Simulation summary

## aqueous reaction of water with the SiGe model cluster SiH3-GeH3 that breaks the Si–Ge bond, 3 additional explicit water molecules, pure water, direct pathway without an adduct
PBE0-D3(BJ)/SMD//B3LYP-D4 results
remark: this method missed its lab check
ΔGRC relative to isolated reactants (T = 25 °C): 20.0 kJ/mol
Gibbs energy of the first transition state relative to the separated reactants (Si-O forms, Si-Ge breaks and 2 H transfers, 25 °C): 100.8 kJ/mol
ΔG(INT) relative to isolated reactants (bond cleaved, new group on central atom, T = 25 °C): 91.7 kJ/mol
ΔGPC relative to isolated reactants (T = 25 °C): -27.5 kJ/mol

## aqueous Si-N bond scission in Si(NH2)F2-N(SiH3)2 (a cluster representing silicon nitride) by HF in the presence of H3O⁺, 3 more waters included explicitly, 1 mol dm⁻³ etchant with its components already associated, proceeds associatively
ωB97M-V/SMD//B3LYP-D4 results
remark: this method missed its lab check
ΔGRC relative to isolated reactants (T = 25 °C): 17.3 kJ/mol
ΔG_TS1 referenced to the separate reactants (Si–F bond making and H transfer, T = 25 °C): 18.4 kJ/mol
ΔG(INT1, adduct) at 25 °C relative to separated reactants: -38.2 kJ/mol
ΔG_TS2 relative to the free reactants (Si-O bond forming, T = 25 °C): -21.2 kJ/mol
Gibbs free energy of the second intermediate (adduct) relative to the separated reactants at 25 °C: -38.6 kJ/mol
ΔG‡ for H transfer via TS3 measured from the separated reactants at 25 °C: -24.1 kJ/mol

## aqueous-phase scission of the silicon–oxygen bond in Si(OH)F2-OSiH3 (a molecular model for SiO2) by the F⁻ ion, 2 extra explicit H2O, [etchant] = 1 M, associative pathway
PBE0-D3(BJ)/SMD//B3LYP-D4 results
remark: this method missed its lab check
ΔGRC relative to isolated reactants (T = 25 °C): -10.4 kJ/mol
activation free energy from the separated reactants to the first transition state (Si–F bond formation) at 25 °C: 7.8 kJ/mol
ΔG(INT1, adduct) at 25 °C relative to separated reactants: -23.2 kJ/mol
Gibbs free energy of the second intermediate (adduct) relative to the separated reactants at 25 °C: 13.3 kJ/mol
ΔG‡(TS3) relative to separated reactants (Si–O scission + 2 H transfers, 25 °C): 48.8 kJ/mol
ΔGPC relative to isolated reactants (T = 25 °C): -20.6 kJ/mol

## the aqueous cleavage of the Si-N bond of SiCl(OH)2-NHSiH3 (a cluster model of nitride with leftover Cl) by OH⁻, 3 further explicit waters, etchant at 1 mol/L, associative path
LC-ωPBE-D3(BJ)/SMD//B3LYP-D4 results
remark: this method missed its lab check
ΔGRC relative to isolated reactants (T = 25 °C): -15.4 kJ/mol
ΔG_TS1 referenced to the separate reactants (Si–O bond making and H transfer, T = 25 °C): 43.0 kJ/mol
G(adduct intermediate) − G(separated reactants) at 25 °C: -20.3 kJ/mol
Gibbs free energy ΔG at 25 °C of the second transition state, involving cleavage of the Si–N bond and 2 hydrogen transfers, referenced to infinitely separated reactants: 47.9 kJ/mol
ΔGPC relative to isolated reactants (T = 25 °C): -42.6 kJ/mol

## Si–O cleavage reaction of Si(OH)3-OH with H2F3⁻ (solvent: water), 3 extra explicit H2O, [etchant] = 1 M, associative pathway
ωB97M-V/SMD//B3LYP-D4 results
remark: this method missed its lab check
ΔGRC relative to isolated reactants (T = 25 °C): 16.3 kJ/mol
ΔG_TS1 referenced to the separate reactants (Si–F bond making and H transfer, T = 25 °C): 45.7 kJ/mol
G(adduct intermediate) − G(separated reactants) at 25 °C: 14.0 kJ/mol
Gibbs energy of the Si–O cleavage transition state (TS2) at 25 °C measured from the reactants at infinite separation: 19.3 kJ/mol
ΔGPC relative to isolated reactants (T = 25 °C): -11.7 kJ/mol

## Si-Si bond cleavage in Si(SiH3)F2-SiH3 (a cluster model of silicon) by HF2⁻ in aqueous solution, 3 extra explicit H2O, [etchant] = 1 M, associative pathway
LC-ωPBE-D3(BJ)/SMD//B3LYP-D4 results
remark: this method missed its lab check
ΔGRC relative to isolated reactants (T = 25 °C): 22.4 kJ/mol
ΔG(INT1, adduct) at 25 °C relative to separated reactants: 5.2 kJ/mol
free energy of the Si–F bond-forming/H-transfer transition state TS2 at 25 °C relative to the reactants at infinite separation: 42.7 kJ/mol
Gibbs free energy of the second intermediate (adduct) relative to the separated reactants at 25 °C: 36.4 kJ/mol
Gibbs energy of the third transition state relative to the separated reactants (Si-Si breaks, 25 °C): 84.2 kJ/mol
Gibbs free energy of intermediate 3 (bond cleaved, new group on the central atom) relative to the separated reactants at 25 °C: 50.1 kJ/mol

## H2O2-mediated oxidation of the Si–Si bond of Si(SiH3)(SnH3)(OH)-SiH3 (a molecular model of SiGeSn) in water, concerted oxidation with 3 additional explicit waters, etchant concentration 1 mol L⁻¹
ωB97M-V/SMD//B3LYP-D4 results
remark: this method missed its lab check
ΔGRC relative to isolated reactants (T = 25 °C): 22.2 kJ/mol
ΔGPC relative to isolated reactants (T = 25 °C): -498.3 kJ/mol

## H2PO4⁻-mediated Si–N bond breaking in the Si(OH)3-N(SiH3)2 cluster model of silicon nitride in water, 3 extra explicit H2O, [etchant] = 1 M, associative pathway
ωB97M-V/C-PCM//B3LYP-D4 results
remark: this method missed its lab check
ΔGRC relative to isolated reactants (T = 25 °C): 1.9 kJ/mol
activation free energy from the separated reactants to the first transition state (Si–O bond formation) at 25 °C: 31.6 kJ/mol
ΔG(INT1, adduct) at 25 °C relative to separated reactants: 29.5 kJ/mol
TS2 free energy referenced to the free reactants (H-transfer step, T = 25 °C): 63.3 kJ/mol
Gibbs free energy of the second intermediate (adduct) relative to the separated reactants at 25 °C: 19.7 kJ/mol
Gibbs energy ΔG of the Si–N bond-breaking transition state TS3 at 25 °C referenced to infinitely separated reactants: 18.9 kJ/mol

## cleavage of the Si–C bond in Si(OH)3-CH3, a molecular model of low-k organosilicate glass, by aqueous H3PO4, dissociative route in 1 M etchant with 3 extra explicit solvent waters
PBE0-D3(BJ)/SMD//B3LYP-D4 results
remark: this method missed its lab check
ΔGRC relative to isolated reactants (T = 25 °C): 10.2 kJ/mol
Gibbs energy of the first transition state relative to the separated reactants (Si-C breaks and 2 H transfers, 25 °C): 158.8 kJ/mol
G_rel of the intermediate (bond cleaved without replacement, T = 25 °C, isolated reactants as zero): 135.7 kJ/mol
G(TS2) − G(separated reactants) at 25 °C (TS2: Si–O formation + 4 H transfers): 149.7 kJ/mol
ΔGPC relative to isolated reactants (T = 25 °C): -70.0 kJ/mol

## aqueous Al–O hydrolysis (cluster: Al(OH)2(H2O)-OAl(OH)2(H2O), model for: Al2O3, reagent: H2O, assisting species: NH3), explicit solvation by 3 extra waters, 1 molar etchant, hydrolytic mechanism
LC-ωPBE-D3(BJ)/SMD//B3LYP-D4 results
remark: this method missed its lab check; includes the metal's uptake of water; the metal may hold too few waters; forms with a further bridge, which can be much lower, were left out
ΔGRC relative to isolated reactants (T = 25 °C): -37.1 kJ/mol
relative Gibbs free energy of the Al–O cleavage TS at 25 °C (separated reactants = 0): 3.4 kJ/mol
ΔGPC relative to isolated reactants (T = 25 °C): -19.1 kJ/mol

## aqueous cleavage of the Si-O bond of Si(OH)2-O in the ring Si(OH)2O(Si(OH)2O) (a cluster model of strained SiO2) by water (helped by H3PO4), 3 extra explicit H2O, [etchant] = 1 M, associative pathway
LC-ωPBE-D3(BJ)/SMD//B3LYP-D4 results
remark: this method missed its lab check
ΔGRC relative to isolated reactants (T = 25 °C): 22.4 kJ/mol
activation free energy from the separated reactants to the first transition state (Si–O bond formation) at 25 °C: 31.3 kJ/mol
ΔG(INT1, adduct) at 25 °C relative to separated reactants: 8.1 kJ/mol
Gibbs free energy of the second intermediate (adduct) relative to the separated reactants at 25 °C: 19.4 kJ/mol
ΔGPC relative to isolated reactants (T = 25 °C): -69.6 kJ/mol

## aqueous-phase Zr–N bond scission by F⁻ in the model cluster Zr(OH)3-NH2 for the oxidised surface of zirconium nitride, 1 M etchant, 3 more waters treated explicitly, bond from the metal to the incoming group forms first
ωB97M-V/SMD//B3LYP-D4 results
remark: this method missed its lab check; includes the metal's uptake of water; the metal may hold too few waters
ΔGRC relative to isolated reactants (T = 25 °C): -83.0 kJ/mol
activation free energy from the separated reactants to the first transition state (Zr–F bond formation) at 25 °C: -43.9 kJ/mol
Gibbs free energy change from the separated reactants to the bond-intact intermediate bearing a new non-water ligand on the metal center at 25 °C: -113.4 kJ/mol
Gibbs energy of the Zr–N cleavage transition state (TS2) at 25 °C measured from the reactants at infinite separation: -74.9 kJ/mol
ΔGPC relative to isolated reactants (T = 25 °C): -101.7 kJ/mol